First-principles data

| Crystal | Case | Theory | Remark | E_seg at the most stable segregation site, relative to an interstitial site in bulk Ru (negative if bound) [eV] |
|---|---|---|---|---|
| B solute at the Ru(0001)∥BLG coincidence-lattice interface | one solute atom per 0.82 nm², matched at 13:16 surface cells, rotated by 13.9°, graphene strained by -1% and -1% | rev-vdW-DF2 | not checked against measurements; an idealized interface, with no sites tried inside the graphene | -0.66 |